Crystal & Symmetry & Functional & Volume [Å³ per atom] \\
\hline
Nb₂FeAl₃ & P4₃32, #212 & r2SCAN meta-GGA & 15.1 \\
Cu₂ZnGeTeS₃ & Cm, #8 & HSE06 hybrid DFT & 20.8 \\
V₄Ir & I4/m, #87 & r2SCAN meta-GGA & 13.2 \\
YSnTe₃ & R3m, #160 & r2SCAN meta-GGA & 34.3 \\
Tc₃GeAs₆ & R3̄m, #166 & r²SCAN+rVV10 & 16.5 \\
Sc30Si19 & P-31m & r2SCAN meta-GGA & 19.6 \\
Th5N4H8 & R-3m & r2SCAN meta-GGA & 13.3 \\
Ga₂AlRhO₆ & P2₁/m, #11 & HSE06 hybrid DFT & 10.4 \\